Calculated properties

With HISS, we obtain for monoclinic Ir2Rh2Cu (Cm) a computed electronic band gap of 0.0 eV. With HSE06, we obtain for tetragonal Ca3W2N6 (I4/mmm) (under biaxial strain of -1.2% in the (001) plane) a computed electronic band gap of 0.0 eV. Calculations on trigonal ordered K0.5Na0.5CuSe (P-3m1) with PBEsol+D3(BJ) yield a lowest q = 0 optical phonon frequency ν_opt (minus sign if imaginary) of 61.33 1/cm. With PBEsol, we obtain for monoclinic In3GaN3Sb (Cm) a V/N of 19 Å³/atom. Calculations on NaAlS2 (C2/c) (on the lattice of InAlS2) with PBEsol yield a lowest q = 0 optical phonon frequency ν_opt (minus sign if imaginary) of 65.93 1/cm. With HSE06, we obtain for Sc2PdAl6 (P-3m1) (remark: doubtful: it includes the strain energy of another functional's geometry) a formation energy from the elements of -0.6 eV per atom. With PET-OMat-S (machine-learned potential), we obtain for orthorhombic YMoN3 (Ama2) (under biaxial strain of -0.75% in the (010) plane) a V/N of 15 Å³/atom. With PBEsol, we obtain for HfNbN2 (P63/mmc) a modulus of rigidity (Hill average) of 142.9 GPa, an E_VRH of 370.7 GPa, an elastic stiffness constant C11 of 495.4 GPa, an elastic stiffness constant C12 of 189.6 GPa, an elastic stiffness constant C13 of 212.6 GPa and an elastic stiffness constant C33 of 526.2 GPa.